Calculated properties

Calculations on CoNiAs (110) (space group F-43m, No. 216) (3.8 Å thin film) with DFT-LDA yield an electronic DOS in a window of about ±0.2 eV centered on the Fermi energy of 1.093 states/eV per atom.
With rMS-RPBEl, we obtain for a (10-10) thin film of La3CoAl3Si2 (film thickness ~12 Å, plane indexed on the ordered lattice, Y replacing the outermost La atoms) an electronic DOS in a window of about ±0.2 eV centered on the Fermi energy of 0.497 states/eV per atom.
Calculations on La2RhPdGe4 (110) (space group Amm2, No. 38) (4.6 Å thin film) with DFT (PBEsol) yield an electronic DOS in a window of about ±0.2 eV centered on the Fermi energy of 0.693 states/eV per atom.
With HSE06 hybrid DFT, we obtain for the (10-10) surface of Pt5Al (space group P-62m) (8.3 Å film) an electronic DOS in a window of about ±0.2 eV centered on the Fermi energy of 0.547 states/eV per atom.
Calculations on Sc2TiMnSi2 (001) (space group P-4m2, No. 115) (14.1 Å thin film) with DFT (PBEsol) yield an electronic DOS in a window of about ±0.2 eV centered on the Fermi energy of 0.875 states/eV per atom, a spin polarization around the Fermi energy of -7.06 % and a maximum site-projected spin moment of 1.594 μ_B.
With WC, we obtain for Ag3Sn (10-10) (space group P63/mmc, No. 194) (10.3 Å thin film) (remark: doubtful) an electronic DOS in a window of about ±0.2 eV centered on the Fermi energy of 0.393 states/eV per atom.
Calculations on BaAgGaGe2 (100) (space group I-4m2, No. 119) (4.6 Å thin film) with optB86b-vdW yield an electronic DOS in a window of about ±0.2 eV centered on the Fermi energy of 0.542 states/eV per atom.
Calculations on the (100) surface of La2AgSn2 (space group P4/mbm) (7.6 Å film) with rMS-RPBEl yield an electronic DOS in a window of about ±0.2 eV centered on the Fermi energy of 0.730 states/eV per atom.
With BEEF-vdW, we obtain for a (110) thin film of ScPtAgZn (approximately 9 Å thick, with Au on the outermost Ag sites) (remark: doubtful) an electronic DOS in a window of about ±0.2 eV centered on the Fermi energy of 0.500 states/eV per atom.
With r2SCAN meta-GGA, we obtain for the (100) surface of CaCu2Al2 (space group P4/nmm) (4.1 Å film) (remark: doubtful) an electronic DOS in a window of about ±0.2 eV centered on the Fermi energy of 0.541 states/eV per atom.
Calculations on Nb4CrN5 (001) (space group I4/m, No. 87) (6.5 Å thin film) with DFT (PBEsol) yield an electronic DOS in a window of about ±0.2 eV centered on the Fermi energy of 0.417 states/eV per atom, a spin polarization around the Fermi energy of -9.07 % and a maximum site-projected spin moment of 2.494 μ_B.
Calculations on Sr2Pt2Al3 (001) (space group C2/m, No. 12) (6.5 Å thin film) with DFT (PBEsol) (remark: doubtful) yield an electronic DOS in a window of about ±0.2 eV centered on the Fermi energy of 0.825 states/eV per atom.
Calculations on Ta3Ni2 (space group I4/mmm, No. 139) with HSEsol yield an electronic DOS in a window of about ±0.2 eV centered on the Fermi energy of 0.577 states/eV per atom.
With DFT-LDA, we obtain for Ag5Sn (100) (space group Cmmm, No. 65) (8.4 Å thin film) an electronic DOS in a window of about ±0.2 eV centered on the Fermi energy of 0.292 states/eV per atom.
Calculations on BaScAu (100) (space group P4/nmm, No. 129) (12.0 Å thin film) with DFT (PBEsol) yield an electronic DOS in a window of about ±0.2 eV centered on the Fermi energy of 1.510 states/eV per atom.
With DFT (PBEsol), we obtain for Ti3IrCo2 (space group P4/mmm, No. 123) an electronic DOS in a window of about ±0.2 eV centered on the Fermi energy of 1.115 states/eV per atom, a spin polarization around the Fermi energy of 3.10 %, a GH of 60.36 GPa, a modulus of elasticity (Hill average) of 164.5 GPa, an elastic stiffness coefficient c11 of 274.7 GPa and an elastic stiffness coefficient c12 of 130.2 GPa.